DFT results

LDA on r²SCAN+rVV10 geometries predicts that a short-circuited CoSi2(001)/Hf0.5Zr0.5O2(001)/CoSi2(001) capacitor with a ferroelectric Pca2_1 film and Si-terminated electrodes (8 cation planes thick, ordered alloy, fluorite-type CoSi2 strained to fit the film, abrupt single-domain model, polarization counted from cubic fluorite, with 1 O removed for each outermost cation at its top interface) (remark: not checked against measurements; the electrode is strained by up to 5.1%; electrons in the film probably pin an interface's barrier) has a ferroelectric modulation of the two-interface mean electron barrier (P↑ minus P↓) of -0.56 eV.

RPBE on r²SCAN+rVV10 geometries gives a short-circuited Ru(0001)/HfO2(111)/Ru(0001) capacitor with a polar Pca2_1 film (6 cation planes thick, hcp Ru strained to fit the film, abrupt single-domain model, polarization counted from cubic fluorite, with 1/2 O added for each outermost cation at its top interface) (remark: not checked against measurements) a ferroelectric modulation of the two-interface mean electron barrier (P↑ minus P↓) of 0.00 eV and a [E(P↑) − E(P↓)]/A of -0.48 J m-2.

r²SCAN+rVV10 predicts that a shorted capacitor of polar (Pca21) Hf0.5Zr0.5O2 (001) on Ti-ended TiN(111) and under Al(111) (8 cation planes thick, ordered alloy, rock-salt TiN and fcc Al strained to fit the film, abrupt single-domain model, polarization counted from cubic fluorite) (remark: not checked against measurements; the top electrode is strained by up to 6.9%; an electrode reconstructed) has a ferroelectric modulation of the two-interface mean electron barrier (P↑ minus P↓) of 0.56 eV, a [E(P↑) − E(P↓)]/A of -0.44 J m-2 and a V_top for equally stable P↑ and P↓ states (first order) of 0.42 V.

LDA on r²SCAN+rVV10 geometries predicts that a capacitor at V = 0 (film: wurtzite Al0.67Sc0.33N (0001), both electrodes: TiN (111) with Ti termination) (8 cation planes thick, ordered alloy with zigzag chains of the rarer cation, rock-salt TiN strained to fit the film, abrupt single-domain model, with Ru in place of the metal of the electrode's first plane at its top interface) (remark: not checked against measurements; the electrode is strained by up to 5.6%; an electrode reconstructed) has a ferroelectric modulation of the two-interface mean electron barrier (P↑ minus P↓) of -0.39 eV and a [E(P↑) − E(P↓)]/A of -2.14 J m-2.

LDA on r²SCAN+rVV10 geometries gives a short-circuited Mo(110)/ZrO2(001)/Mo(110) capacitor with a polar Pca2_1 film (8 cation planes thick, bcc Mo strained to fit the film, abrupt single-domain model, polarization counted from cubic fluorite, with 1/2 O removed and 1/2 F added for each outermost cation at its top interface) (remark: not checked against measurements) a ferroelectric modulation of the two-interface mean electron barrier (P↑ minus P↓) of 0.11 eV and a [E(P↑) − E(P↓)]/A of -0.15 J m-2.

PBEsol on r²SCAN+rVV10 geometries predicts that a polar Pca2_1 ZrO2(001) slab between the Ti faces of two TiN(111) electrodes shorted together (8 cation planes thick, rock-salt TiN strained to fit the film, abrupt single-domain model, polarization counted from cubic fluorite, with 1/2 O added for each outermost cation at its top interface) (remark: not checked against measurements; a band edge is near the Fermi level in r2SCAN+rVV10, so carriers may spill into the film; electrons in the film probably pin an interface's barrier) has a ferroelectric modulation of the two-interface mean electron barrier (P↑ minus P↓) of 0.18 eV.

LDA on r²SCAN+rVV10 geometries gives a short-circuited metal-insulator-metal stack (metal: Pt(111), insulator: wurtzite AlN(0001)) (8 cation planes thick, fcc Pt strained to fit the film, abrupt single-domain model, with 1/3 H added for each outermost cation at its top interface) (remark: not checked against measurements; an electrode reconstructed) a ferroelectric modulation of the two-interface mean electron barrier (P↑ minus P↓) of 0.00 eV and a [E(P↑) − E(P↓)]/A of 0.43 J m-2.

TASK on r²SCAN+rVV10 geometries predicts that a short-circuited metal-insulator-metal stack (metal: Mo(110), insulator: wurtzite Al0.67Sc0.33N(0001)) (8 cation planes thick, ordered alloy with zigzag chains of the rarer cation, bcc Mo strained to fit the film, abrupt single-domain model, with Ta in place of the metal of the electrode's first plane at its top interface) (remark: not checked against measurements) has a ferroelectric modulation of the two-interface mean electron barrier (P↑ minus P↓) of 0.19 eV.